formula, space group, system, lab value, theory, remark, net magnetization [μ_B/atom]
ZrNi3, Pm-3m, using the TiNi3 cell parameters, -, DFT (LDA), -, 0.00
MnBr2, C2/m, ε_biax = +1.6% in the (001) plane, -, MS2, -, 0.00
BaFeVF7, C2, -, -, DFT-r2SCAN, -, 0.00
Cs2VO3F, Pnma, -, -, PBE+U, -, 0.00
NiAs-type MnSe, -, ε_biax = +3% in the (0001) plane, -, DFT-r2SCAN, -, 0.00
La2FeAlO6, P4/mmm, -, -, BLYP, doubtful, 0.24
Sc2CrRh5B2, P4/mbm, -, -, DFT-PBE, -, 0.28
Co, Fm-3m, -, "saturation moment per atom 1.7 μB (fcc, approximate value)", WC, -, 1.58